Simulation summary

sodium platinum hydride (Na₂PtH₆) (space group No. 225), temperature: 300, doping: 20 / a relaxation time of 10 fs in r²SCAN with spin-orbit coupling / (S²σ)_max for electron doping (CRTA, τ = 10 fs, T = 300 K) 8.3 μW/(cm K²) / peak thermoelectric power factor (PF) for holes at 300 K with a constant relaxation time of 10 fs 31.8 μW/(cm K²)
YCuTe2 (space group P63mc), temperature: 300, doping: 20 / a relaxation time of 10 fs in r²SCAN with spin-orbit coupling / (S²σ)_max for electron doping (CRTA, τ = 10 fs, T = 300 K) 20.0 μW/(cm K²) / peak thermoelectric power factor (PF) for holes at 300 K with a constant relaxation time of 10 fs 4.3 μW/(cm K²)
Zn2GeS4 (space group I-4), temperature: 300, doping: 19 / a relaxation time of 10 fs in r²SCAN / (S²σ)_max for electron doping (CRTA, τ = 10 fs, T = 300 K) 4.8 μW/(cm K²) / peak thermoelectric power factor (PF) for holes at 300 K with a constant relaxation time of 10 fs 28.3 μW/(cm K²)